{"formula": "alpha-quartz SiO2", "sg": "P3221, no. 154", "case": "interstitial fluorine paired with a fluorine substitutional on oxygen, charge -1, spin 1/2, about C1 symmetry, nucleus: O with 2 Si at 1.60 to 1.63 Å, 1.63 Å from the atom with the most spin", "xc": "HSE06", "remark": "this charge is never the stable one", "isotropic ¹⁷O hyperfine coupling a [MHz]": -44.2, "axial ¹⁷O hyperfine coupling b (A∥ = a + 2b) [MHz]": -4.42, "quadrupole coupling eQVzz/h of ¹⁷O [MHz]": -5.36, "field-gradient asymmetry η": 0.35, "net spin on the atom (in its Voronoi cell) [electrons]": 0.028, "net s spin on the atom (in its PAW sphere) [electrons]": 0.005}
{"formula": "monoclinic HfO2", "sg": "P21/c, no. 14", "case": "oxygen interstitial, charge -1, spin 1/2, about C1 symmetry, nucleus: O with 3 Hf at 2.05 to 2.10 Å, 4.44 Å from the atom with the most spin", "xc": "PBEsol on HSE06 geometries", "remark": "this charge is never the stable one", "isotropic ¹⁷O hyperfine coupling a [MHz]": -4.73, "axial ¹⁷O hyperfine coupling b (A∥ = a + 2b) [MHz]": -4.27, "quadrupole coupling eQVzz/h of ¹⁷O [MHz]": -0.61, "net spin on the atom (in its Voronoi cell) [electrons]": 0.026}